DFT results

At the r²SCAN+rVV10 level, the ZrSe2/Ga2Se3 heterobilayer with polar α-In2Se3-type Ga2Se3 ((1×1) on (1×1), polar sheet strained to be commensurate, on flipping its out-of-plane polarisation from away to towards ZrSe2) (remark: not checked against measurements; rough, as the gap is nearly or fully closed) shows a change in the electrostatic potential jump across the slab (upper minus lower vacuum) of 2.454 V. According to optB86b-vdW, monolayer GaSe-type InTe on a polar monolayer of α-In2Se3-type Ga2Se3 (√3×√3 on 2×2 cells, rotated by 30°, the polar layer strained to fit, as the polar layer's dipole switches from away from GaSe-type InTe to toward it) (remark: not checked against measurements) has a change in the electrostatic potential jump across the slab (upper minus lower vacuum) of 2.143 V and a change in the mean electrostatic potential at GaSe-type InTe's atoms relative to the polar layer's of 1.005 V.